At the DFT (PBEsol) level, SrLa$_2$Ag (P4mm) shows a lowest optical phonon frequency at Γ (imaginary shown as negative) of 50.71 cm-1.